YTiN2(10-14) (R-3m)
functional: r²SCAN
workfunction: 2.0 eV

YZnSn (P63/mmc)
functional: r2SCAN, intrinsic part, bands filled at 300 K
r2SCAN spin Hall conductivity with spin polarization parallel to the spin current: 41 ħ/e S/cm
r2SCAN SHC: -81 ħ/e S/cm

Ca3Ga2O6 (R-3m)
functional: r2SCAN+rVV10
formation energy per atom: -2.7 eV per atom

Fe3PaO8 (Cmmm)
functional: HSE06, on the structure from r2SCAN+U, of the electrons alone, at long wavelengths
birefringence Δn: 0.501
n: 2.710